Task: estimate the PET-OMAD-S (machine-learned potential) result for Pd$_2$ScMg$_2$ [#12] (uniaxial [001] strain of -0.8%).
Answer: cell volume per atom 17.3 Å³/atom